Simulation summary

[rVV10] VSeTe (P3m1, trigonal): lowest optical phonon at the zone centre (negative if imaginary) = 103.2 cm⁻¹
[DFT (PBEsol)] Lu2RuP (Amm2, orthorhombic): Poisson's ratio (Hill average) = 0.304, longitudinal speed of sound in a polycrystal = 4.158 km/s, transverse speed of sound in a polycrystal = 2.205 km/s, elastic Debye temperature = 275.5 K
[DFT (PBEsol)] Tl2SCl4IBr (I4mm, tetragonal): volume = 27.3 Å³ per atom
[r2SCAN meta-GGA] InAlN2 (P3m1, trigonal), uniaxially strained by +1.6% along [1-100]: lowest optical phonon at the zone centre (negative if imaginary) = 151.3 cm⁻¹, mean lattice thermal conductivity at 300 K = 84.10 W/(m K), lattice thermal conductivity across the c axis at 300 K = 91.81 W/(m K), lattice thermal conductivity along the c axis at 300 K = 68.68 W/(m K), mean lattice thermal conductivity at 300 K with a single isotope of each element = 84.93 W/(m K)